DFT results

According to r2SCAN+U, InFeZn₃O₆ [No. 160] has a band gap pressure coefficient of 17.1 meV/GPa, a computed ∂Eg/∂(ln V) of -2.81 eV, a computed V(∂Eg^dir/∂V) of -2.81 eV, a d ln μ/d ln V of the magnetic moment μ of 0.11 and a bulk modulus B of 164 GPa.